| Compound | Space group | Case | Method | Remark | Result |
|---|---|---|---|---|---|
| CaF$_6$Sn | #148 | - | DFT (r2SCAN) | without LO-TO splitting | top zone-centre optical mode 614 cm^-1 |
| LaPRh | #109 | - | DFT (r2SCAN) | without LO-TO splitting | top zone-centre optical mode 316 cm^-1 |
| AlCOY | #186 | - | DFT (r2SCAN) | signs depend on the cell's orientation | second-harmonic generation coefficient d33 -30.1 pm/V; second-harmonic generation coefficient d31 15.3 pm/V |
| ZnIr2S4 | Fd-3m | - | DFT (r2SCAN) | - | slope of the CB edge energy vs. temperature at T = 300 K in a fixed cell -0.15 meV/K; zero-point renormalization of the conduction band minimum at fixed lattice parameters -27 meV; CB edge energy shift ΔE$_c$ at 300 K excluding lattice expansion -58 meV |
| Ba$_2$CuO$_6$W | #139 | temperature: 600 K | DFT (r2SCAN) | - | frequency below which phonons contribute 50% of κ$_L$ 71 cm^-1; frequency below which phonons contribute 90% of κ$_L$ 337 cm^-1 |
| Cs2Tb6N2Te7 | C2/m | - | r2SCAN+rVV10 and r2SCAN | - | Fröhlich polaron constant α of conduction electrons 1.61; polaron binding energy for electrons 37 meV; electron polaron effective mass 0.64 m0; valence-band Fröhlich constant 1.42; hole-polaron binding energy E$_b$ 33 meV; polaronic hole mass 0.47 m0 |
| PtGaCrO6 | P42nm | at 600 K | DFT (r2SCAN) | metallic, and in good metals electrons carry most of the heat; the lattice part leaves out scattering by electrons, so may be too high | phonon thermal conductivity 9.3 W/m·K; isotope-pure lattice thermal conductivity (LTC) 9.4 W/m·K; phonon thermal conductivity for a grain size of 100 nm 6.4 W/m·K; lattice thermal diffusivity 2.5 mm²/s; C$_V$ 3.76 MJ/(m³ K); anharmonic phonon linewidth as a percentage of phonon frequency (weighted by heat capacity) 2.3 |
| AsFO$_4$Zr | #12 | - | DFT (r2SCAN) | - | ΔE$_{hull}$ 0.0 meV/atom; cohesive energy E$_c$ 5.58 eV per atom; crystal density 4.55 g/cc |
| GeO$_6$Si$_2$ | #15 | conduction electrons | HSE06 + SOC | - | Seebeck coefficient at 300 K and a carrier concentration of 1e+18 cm⁻³ -415 μV K⁻¹; Seebeck coefficient at 300 K and a carrier concentration of 1e+19 cm⁻³ -224 μV K⁻¹; Seebeck coefficient at 300 K and a carrier concentration of 1e+20 cm⁻³ -74 μV K⁻¹ |
| rock-salt NPr | - | valence-band holes | hybrid DFT (HSE06) | - | Seebeck coefficient at 900 K and a carrier concentration of 1e+18 cm⁻³ -39 μV K⁻¹; Seebeck coefficient at 900 K and a carrier concentration of 1e+19 cm⁻³ 328 μV K⁻¹; Seebeck coefficient at 900 K and a carrier concentration of 1e+20 cm⁻³ 356 μV K⁻¹; Seebeck coefficient at 900 K and a carrier concentration of 1e+21 cm⁻³ 183 μV K⁻¹ |
| α-NaFeO2-type BiKS$_2$ | - | - | r2SCAN+rVV10 | - | ΔE$_{hull}$ 0.0 meV/atom; cohesive energy E$_c$ 3.36 eV per atom; crystal density 4.84 g/cc; formation energy with SOC -0.863 eV per atom |
| AgRh2F12 | P-1 | - | PBEsol+U | - | frequency of the strongest IR mode 508 cm^-1; integrated intensity of the strongest infrared absorption band 579 km/mol; infrared intensity sum 2747 km/mol; frequency of the highest polar LO mode 712 cm^-1 |
| Ba3MnRu2O9 | P-3m1 | at 600 K | r2SCAN+U | - | phonon frequency at 50% of cumulative κ$_{lat}$ (grain size 100 nm) 75 cm^-1; phonon frequency at 90% of cumulative κ$_{lat}$ (grain size 100 nm) 212 cm^-1 |
| Ge$_2$Hg$_3$K$_2$S$_8$ | #5 | - | r2SCAN+rVV10 | - | P$_s$ 48.4 μC/cm2; upper bound on the polarization switching barrier 254 meV/atom; polar double-well depth (upper bound) 57.1 meV/atom; upper limit of the intrinsic coercive field 125 MV/cm; energy of the nonpolar reference structure relative to the polar phase 57.1 meV/atom |
| Ag$_2$SnTe$_3$ | #36 | conduction electrons | HSE06 + SOC | - | Seebeck coefficient at 300 K and a carrier concentration of 1e+18 cm⁻³ -169 μV K⁻¹; Seebeck coefficient at 300 K and a carrier concentration of 1e+19 cm⁻³ -62 μV K⁻¹; Seebeck coefficient at 300 K and a carrier concentration of 1e+20 cm⁻³ -82 μV K⁻¹; Seebeck coefficient at 300 K and a carrier concentration of 1e+21 cm⁻³ -33 μV K⁻¹ |
| CsLaZnTe3 | Cmcm | - | r2SCAN+rVV10 and r2SCAN | - | frequency of the strongest IR mode 112 cm^-1; integrated intensity of the strongest infrared absorption band 268 km/mol; infrared intensity sum 852 km/mol; frequency of the highest polar LO mode 194 cm^-1 |
| BaO$_5$Se$_2$ | #14 | conduction electrons | HSE06 + SOC | - | Seebeck coefficient at 300 K and a carrier concentration of 1e+18 cm⁻³ -676 μV K⁻¹; Seebeck coefficient at 300 K and a carrier concentration of 1e+19 cm⁻³ -478 μV K⁻¹; Seebeck coefficient at 300 K and a carrier concentration of 1e+20 cm⁻³ -279 μV K⁻¹; Seebeck coefficient at 300 K and a carrier concentration of 1e+21 cm⁻³ -87 μV K⁻¹ |
| BiNi2InO6 | R3 | at 600 K | r2SCAN+U | - | median mean free path of heat-carrying phonons 47 nm; median group speed of heat-conducting phonon modes 2.9 km s⁻¹; median phonon scattering time for heat-carrying modes 13 ps |
| calciotantite (CaO$_{11}$Ta$_4$) | - | - | DFT (r2SCAN) | - | Ca RMS displacement per axis at 298 K 0.089 Å; Ta RMS displacement per axis at 298 K 0.061 Å; O RMS displacement per axis at 298 K 0.081 Å |
| CdGeTe$_4$Tl$_2$ | #121 | temperature: 300 K | r2SCAN+rVV10 | - | phonon thermal conductivity 0.36 W/m·K; isotope-pure lattice thermal conductivity (LTC) 0.37 W/m·K; phonon thermal conductivity for a grain size of 100 nm 0.33 W/m·K; lattice thermal diffusivity 0.28 mm²/s; C$_V$ 1.28 MJ/(m³ K); anharmonic phonon linewidth as a percentage of phonon frequency (weighted by heat capacity) 6.4 |
| O$_2$RbTl | #166 | temperature: 300 K | DFT (r2SCAN) | - | phonon thermal conductivity 4.1 W/m·K; isotope-pure lattice thermal conductivity (LTC) 4.1 W/m·K; phonon thermal conductivity for a grain size of 100 nm 3.3 W/m·K; lattice thermal diffusivity 1.8 mm²/s; C$_V$ 2.21 MJ/(m³ K); anharmonic phonon linewidth as a percentage of phonon frequency (weighted by heat capacity) 4.5 |
| beta-BFe | - | - | DFT (r2SCAN) | without LO-TO splitting | top zone-centre optical mode 815 cm^-1 |
| Li$_2$NiO$_2$ | #71 | temperature: 600 K | r2SCAN+U | - | phonon thermal conductivity 15 W/m·K; isotope-pure lattice thermal conductivity (LTC) 15 W/m·K; phonon thermal conductivity for a grain size of 100 nm 11 W/m·K; lattice thermal diffusivity 3.6 mm²/s; C$_V$ 4.09 MJ/(m³ K); anharmonic phonon linewidth as a percentage of phonon frequency (weighted by heat capacity) 3.2 |
| CuLaO$_3$ | #57 | - | DFT (r2SCAN) | - | constant-volume specific heat capacity at 298 K 0.394 J/(g K) |